Simulation summary

PBEsol ΔSCF on r2SCAN+rVV10 geometries gives a surface Si atom (bonded to 3 Si, and to Cl of the adsorbate; 1.6 Å below the adsorbate-free surface's top heavy atom) beside reacted SiHCl3 (split into Cl2H2OSi (with OH from the slab, with no bond to the surface) and Cl (on Si)) on (OH + H)/Si(100)-(2×1) (one pair per dimer, all OH on one side of the row) (coverage 0.85 per nm²) (remark: its lab check passed, but had no case like this; other products may be lower) a core-level Si 2p3/2 binding energy (from the vacuum level of the adsorbate-free surface, calibrated to one measured line) of 104.66 eV and a core-level Si 2p3/2 binding-energy shift (relative to the substrate's own line) of 0.95 eV. HSE06 ΔSCF on r2SCAN+rVV10 geometries predicts that a surface Si atom (bonded to 3 N, and to C of the adsorbate; 0.3 Å below the adsorbate-free surface's top heavy atom; one of 2 alike) beside intact adsorbed pyridine on β-Si₃N₄ (0001) surface without adsorbates (coverage 0.67 per nm²) (remark: its lab check passed, but had no case like this; the surface is metastable, as it has a lower form) has a core-level Si 2p3/2 binding energy (from the vacuum level of the adsorbate-free surface, calibrated to one measured line) of 106.87 eV and a core-level Si 2p3/2 binding-energy shift (relative to the substrate's own line) of 0.05 eV. r2SCAN ΔSCF on r2SCAN+rVV10 geometries predicts that a surface Si atom (bonded to 3 O, and to O of the adsorbate; 1.4 Å below the adsorbate-free surface's top heavy atom) beside the adsorbed product of the step OH* + CF3COOH → O2CCF3* + H2O on (101) surface of α-cristobalite SiO₂ with a single-silanol density of 4.9 nm⁻² (coverage 0.61 per nm²) (remark: its lab check passed, but had no case like this; the product may have lower forms) has a core-level Si 2p3/2 binding energy (from the vacuum level of the adsorbate-free surface, calibrated to one measured line) of 109.06 eV, a core-level Si 2p3/2 binding-energy shift (relative to the substrate's own line) of 0.41 eV, an initial-state part of the Si 2p3/2 shift (relative to the substrate's own line) of 0.41 eV and a final-state (screening) part of the Si 2p3/2 shift (relative to the substrate's own line) of 0.00 eV. r2SCAN ΔSCF on r2SCAN+rVV10 geometries gives a Si atom (in H2ISi; bonded to 2 H and I, and to Ge of the surface) of reacted SiH2I2 (split into H2ISi (on Ge) and I (on Ge)) on bare Ge(100) p(2×2) surface with tilted dimers (coverage 0.78 per nm²) (remark: its lab check passed, but had no case like this; other products may be lower; less sure, as electrons probably drifted into a level that the hole pulls down) a core-level Si 2p3/2 binding energy (from the vacuum level of the adsorbate-free surface, calibrated to one measured line) of 105.61 eV.